First-principles data

Ir4S3OCl4 (P3m1) by DD-RSH-CAM -> computed VBM–CBM gap 2.76 eV
HfScAu8Zn2 (P-1) by optB88-vdW (remark: doubtful: it includes the strain energy of another functional's geometry) -> mixing enthalpy with respect to C2/m HfAu$_{4}$Zn and C2/m ScAu$_{4}$Zn -3.298 meV per atom
InRhF$_{6}$ (indium rhodium fluoride) (R$\bar{3}$, no. 148) by HSE06 hybrid DFT (remark: without LO-TO splitting) -> highest-frequency Γ mode without LO–TO splitting 629 1/cm
Al$_{3}$NPAs (Imm2, no. 44), -1% biaxial strain parallel to (001) by PBEsol on HSE06 bands+SOC (remark: doubtful) -> μ$_{e}$ at 300 K (⊥ strained plane) 1324 cm2/V·s
Ir2CuAl6 (P-3m1) by HSE06 hybrid DFT -> computed VBM–CBM gap 0.00 eV
Si (elemental silicon) by r2SCAN meta-GGA -> a 5.444 Å, ρ$_{calc}$ 2.312 g/cm³, average distance from each atom to its closest neighbor 2.357 Å; vs observed: a = 5.431 Å (cubic (FCC lattice)), density = 2.329 g/cm³ (diamond, 300 K)
Nb2BSb (P63/mmc) by HSE06 hybrid DFT -> average DOS within approximately ±0.2 eV of the Fermi level 0.264 states/eV per atom
intermetallic RhPt$_{2}$NiAl$_{4}$ (Cmmm, no. 65) by DFT (PBEsol) -> formation enthalpy -0.90 eV per atom
ZrMoSeTe$_{3}$ (P3m1, no. 156) by rev-vdW-DF2 (remark: doubtful: it includes the strain energy of another functional's geometry) -> formation enthalpy -0.58 eV per atom
Sr$_{2}$MnCdO$_{2}$Se$_{2}$ (Cm, no. 8) by r2SCAN meta-GGA -> maximum phonon frequency at Γ (simulation cell) 596.0 1/cm, maximum site-projected spin moment 3.900 μ_B
MgCd$_{2}$HgTe$_{4}$ (magnesium cadmium mercury telluride) (Pm, no. 6), under 2 GPa pressure by PBE0 (remark: without LO-TO splitting) -> highest-frequency Γ mode without LO–TO splitting 267 1/cm
BiInSb$_{2}$S$_{6}$ (Cm, no. 8) by rVV10 (remark: without LO-TO splitting) -> highest-frequency Γ mode without LO–TO splitting 277 1/cm
Li$_{3}$H$_{3}$I$_{2}$ClBr$_{3}$ (Cm, no. 8), +0.5% biaxial strain parallel to (001) by MACE-MPA-0+D3(BJ) (machine-learned potential) -> E$_{strained}$ − E$_{unstrained}$ 0.113 meV per atom, half-trace of the in-plane stress tensor (compression negative) 0.145 GPa
CaMgGe (calcium magnesium germanide) (Pnma, no. 62) by r2SCAN meta-GGA -> Θ$_{D}$ (elastic) 417.9 K
BaBi$_{2}$Te$_{4}$ (barium bismuth telluride) (R$\bar{3}$m, no. 166) by r2SCAN+rVV10 -> hole effective mass (harmonic mean over directions) 0.329 m_0
Cd$_{2}$Hg$_{2}$SeS$_{2}$Te (Pm, no. 6), -2% uniaxial deformation along [010] by Hartree-Fock -> computed VBM–CBM gap 5.99 eV
Ti$_{3}$Ta$_{2}$NbW$_{3}$Al$_{3}$ (Imm2, no. 44) by SevenNet-0 (machine-learned potential) -> S-wave velocity of the polycrystalline material 1.298 km s⁻¹, Θ$_{D}$ (elastic) 172.9 K
InSbO$_{4}$ (indium antimonate) (I4$_{1}$/amd, no. 141), constrained to the InPO$_{4}$ lattice by HSE06 hybrid DFT -> computed lowest direct band-gap energy E$_{dir}$ 3.759 eV
intermetallic ZrZnAl$_{2}$ (P4/mmm, no. 123) by DFT (PBEsol) (remark: without LO-TO splitting) -> highest-frequency Γ mode without LO–TO splitting 332 1/cm
RbAgSnCl$_{6}$ (rubidium silver tin chloride) (P312, no. 149), constrained to the CsAgSnCl$_{6}$ lattice by DFT (PBEsol) -> computed VBM–CBM gap 1.66 eV
intermetallic CuAg$_{3}$ (P$\bar{6}$m2, no. 187) by DFT (PBEsol) -> bulk modulus 125 GPa
intermetallic Zr$_{2}$TiAu (P4/mmm, no. 123) by r2SCAN meta-GGA -> Θ$_{D}$ (elastic) 277.9 K
V$_{3}$MoSi$_{2}$ (vanadium molybdenum silicide) (Cmmm, no. 65) by r2SCAN meta-GGA -> formation enthalpy -0.36 eV per atom
PbMnF$_{6}$ (lead manganese fluoride) (R$\bar{3}$m, no. 166) by PBEsol+SOC -> net spin moment 0.37 Bohr magnetons per atom